r2SCAN+U run on NpTlCsBr6 (P-31c, trigonal) finished: volume = 41.9 Å³/atom
HSE06 run on C8H14O10S2 (P21, monoclinic) finished: computed band gap = 6.26 eV
r2SCAN+rVV10 run on Al2ZnTeSe3 (P1, triclinic) finished: hole mass (at 10° from [110]) = 0.38 m_e, hole mass (at 12° from the normal to the ab plane) = 1.5 m_e, hole mass (at 6° from [1−10]) = 11 m_e
r2SCAN run on Al5CuPdBa (Imm2, orthorhombic) finished: states at the Fermi level = 0.29 per eV per atom
r2SCAN run on PtRaPoO6 (P312, trigonal) finished: field gradient Vzz (Ra) = -38.3 ×10²¹ V/m², field gradient's asymmetry (Ra) = 0.00, field gradient Vzz (Po) = 19.7 ×10²¹ V/m², field gradient's asymmetry (Po) = 0.00, field gradient Vzz (O) = -13.3 ×10²¹ V/m², field gradient's asymmetry (O) = 0.59
HSE06 run on Ni2TaTe2 (Pnma, orthorhombic) finished: computed band gap with spin-orbit coupling = 0.00 eV
r2SCAN run on MoTi2Si2 (P4/mbm, tetragonal) finished: shear modulus = 116 GPa, Young's modulus = 288 GPa, Poisson ratio = 0.24, density = 5.58 g/cm³, hydrostatic bulk modulus = 179 GPa, universal anisotropy index = 0.25
r2SCAN run on Y4RhS3 (Cmmm) finished: plasma frequency = 2.93 eV, rms Fermi velocity = 3.43 ×10⁵ m/s, resistivity times mean free path = 21.3 ×10⁻¹⁶ Ω m², lowest plasma frequency = 2.50 eV, highest plasma frequency = 3.23 eV, resistivity times mean free path along best axis = 18.0 ×10⁻¹⁶ Ω m²
r2SCAN + SOC run on Y3NbO7 (C2221) finished: valence spin splitting = 0.00 meV, conduction spin splitting = 0.00 meV, conduction spin splitting coefficient α = 0.06 eV Å
r2SCAN+rVV10 shifted to the HSE06 gap run on C2H10ClN2O2P (P21, monoclinic) finished: refractive index at 589 nm (along b) = 1.66, refractive index at 589 nm (at 41° from c) = 1.68, refractive index at 589 nm (at 46° from a) = 1.68
r2SCAN run on LaScS3 (Pnma) finished: electron density of states mass = 1.3 m_e, effective density of conduction states at 300 K = 3.7e+19 per cm³, distance to the next conduction band = 0.08 eV, hole mass = 0.59 m_e, hole density of states mass = 0.68 m_e, effective density of valence states at 300 K = 1.4e+19 per cm³
r2SCAN run on Cs2S2O3 (P21/c, monoclinic) finished: mean Bader charge (Cs) = 0.88 e, mean Bader charge (S) = 1.26 e, mean Bader charge (O) = -1.43 e